DFT results

rev-vdW-DF2 gives the surface reaction RuF₅* → RuF₄* + F* on the (110) face of CsCl-type RuSi with mixed Ru–Si termination and 16.5 preadsorbed Ru per nm² (0.97 nm² cell) a Ru-F distance in the transition state (breaking bond) of 2.69 Å, a magnitude of the transition state's imaginary frequency (rigid slab) of 136 cm-1, a net Bader charge on the adsorbate in the transition state of -1.58 e and a zero-point correction to the forward barrier of -0.04 eV.